Computed values

formula	system	functional	remark	result
rock salt AlN with Be on 25% of the cation sites and Ge on 25% of the cation sites	stress-free, one quasi-random Al24Be12Ge12N48 cell	DFT-r2SCAN	the same calculation in HSE06 missed its lab check	computed band gap (counting any defect levels) 2.55 eV
water attack on cluster-modeled GeO₂ (Ge(OH)₃-OGe(OH)₃) with Ge-O bond rupture in aqueous solution	1 M etchant, no further explicit water, direct path not via an adduct	ωB97M-V/SMD//B3LYP-D4	this method missed its lab check; the change with temperature is unreliable	Gibbs energy barrier at 80 °C (largest rise from the reactants or any minimum reached first) 110.8 kJ/mol; log10 of the Eyring rate per bond in s⁻¹ (80 °C, in pure water) -3.5; Gibbs energy barrier at 160 °C (largest rise from the reactants or any minimum reached first) 119.9 kJ/mol; log10 of the Eyring rate per bond in s⁻¹ (160 °C, in pure water) -1.5
amorphous In-Ga-Zn-O (In:Ga:Zn = 3:2:1)	In atom (bonded to 6 O; 2.88 Å from the defect) at interstitial H (charge -1; as a hydroxyl; nearest metals Ga at 2.5 Å, In at 2.7 Å, In at 2.9 Å, In at 2.9 Å and In at 3.0 Å)	DFT-r2SCAN	such values missed their lab check, which had only other elements; a learned potential made the glass; it may ionize in a larger cell; metals trap two of the electrons, and in HSE06 such forms are almost never as stable as charge +1; includes a lasting rearrangement of the glass	quadrupole coupling C_Q of ¹¹⁵In 310 MHz; field-gradient asymmetry η 0.10
CHCCHCHCCH₂C* dissociation into CHCCHCHC* and CH₂C* on Ir(100)	-	r2SCAN+rVV10//rev-vdW-DF2	not checked against measurements	reaction energy (each species adsorbed separately) 0.15 eV